Simulation summary

| Compound | Space group | Case | expt. | Method | Result |
|---|---|---|---|---|---|
| δ3-molybdenum mononitride | - | - | a = 5.725, c = 5.608 Å (hexagonal, superstructure cell with doubled axes); MoN (hexagonal): density 9.2 g/cm³ (298 K) | PBE | unit-cell edge length a 5.750 Å; lattice parameter c 5.666 Å; density 9.004 g/cc; avg. NN distance rNN 2.149 Å; shortest N–X distance (X in the first shell) 2.133 Å; longest N bond length in the first coordination shell 2.230 Å |
| CoPd | P3m1 | +1% biaxial strain in the (11-20) plane | unstrained CoPd (Fm-3m): saturation moment per atom 1.16 μB (extrapolated to 0 K and infinite field, magnetic induction) | PBE | magnetic moment per atom 1.06 Bohr magnetons per atom |